MnVP2 [Pmn21]
functional: DFT (PBE)
density of states within about 0.2 eV of the Fermi level: 0.732 states/eV per atom

NiSiAs(1 1 0) surface [F4̄3m], film thickness 7.9 Å
functional: DFT-LDA
remark: doubtful
density of states within about 0.2 eV of the Fermi level: 0.372 states/eV per atom

elemental iron (Fe), (0001) film, about 10 Å thick, with ruthenium in place of the outermost iron
functional: DFT (PBE)
density of states within about 0.2 eV of the Fermi level: 1.244 states/eV per atom
largest spin moment on one atom: 0.000 μB

VWSi₄ [Cmmm]
functional: r2SCAN meta-GGA
density of states within about 0.2 eV of the Fermi level: 0.305 states/eV per atom

PtAg₃(1 1 1) surface [Pm3̄m], film thickness 6.9 Å
functional: DFT (PBEsol)
remark: doubtful
density of states within about 0.2 eV of the Fermi level: 0.262 states/eV per atom

Sb, (0001) film, about 15 Å thick
functional: DFT (PBEsol)
density of states within about 0.2 eV of the Fermi level: 0.132 states/eV per atom

InSb [Pmmn], (010) surface, 9.1 Å film
functional: optB86b-vdW
density of states within about 0.2 eV of the Fermi level: 0.716 states/eV per atom

TiNbO₄(0 1 0) surface [Cmmm], film thickness 6.7 Å
functional: DFT-LDA
density of states within about 0.2 eV of the Fermi level: 0.635 states/eV per atom

Hf₂TiSe₆ [R3̄], sheet, 1-layer-thick film
functional: DFT-LDA
density of states within about 0.2 eV of the Fermi level: 0.140 states/eV per atom

FeS [P4/nmm], sheet, 5 layers
functional: PBE+D3(BJ)
remark: doubtful
density of states within about 0.2 eV of the Fermi level: 0.533 states/eV per atom

Li₂PtSb [F4̄3m]
functional: r2SCAN meta-GGA
density of states within about 0.2 eV of the Fermi level: 0.291 states/eV per atom
mean Fermi velocity: 8.603 10⁵ m/s

MnFe₂Co(1 1 0) surface [P4mm], film thickness 8.0 Å
functional: rev-vdW-DF2
density of states within about 0.2 eV of the Fermi level: 1.300 states/eV per atom
spin polarisation near the Fermi level: 12.59 %
largest spin moment on one atom: 3.080 μB